5-cation-layer free-standing R3 HfO2(111) slab, hkl with respect to a = 5.1 Å, b = 5.1 Å, c = 5.1 Å, both surfaces with 1 adsorbed HF per 44 Å² supercell, surfaces named by the as-cut polarization direction / r2SCAN+rVV10 (remark: not checked against measurements; the film left that phase as it relaxed, and what it became depends on the search) / mean bond length of OH bound to 2 cations (at the polarization's positive face) 2.22 Å / mean Bader charge of OH bound to 2 cations (at the polarization's positive face) -0.69 e